Simulation summary

Task: estimate the r2SCAN+rVV10 result for triclinic C₁₆H₁₄Cl₂Mo₂N₆O₅ in P-1, #2.
Answer: energy above the convex hull 232 meV/atom, cohesive energy Ec 5.12 eV/atom and ρ_calc 2.01 g/cc

Q: What does r²SCAN give for Mo3N2 in R-3m?
A: The ħω_p (intraband, unscreened) is 5.76 eV, the lowest unscreened intraband plasma energy over electric-field directions is 4.58 eV, the lowest plasmon energy is 12.95 eV, the opaque-surface solar absorptance α_sol is 41 %, the visible light transmission (VLT) through a 10 nm film is 23 % and the width of the energy range where the principal components of Re ε differ in sign is 0.00 eV.

Q: What does r2SCAN+rVV10 give for rhombohedral TlDyPo₂ in R-3m, #166?
A: The energy separation between the two highest valence bands is 0.77 eV.

Q: What does r2SCAN+rVV10 give for rhombohedral TaHSeS in R3m, #160?
A: The energy separation between the two highest valence bands is 0.67 eV.